crystal  symmetry  case  theory  remark  surface energy [J/m²]
RhNaSe2  R-3m, #166  (11-20) surface plane, 5.7 Å thick film  TM  doubtful: it includes the strain energy of another functional's geometry  0.97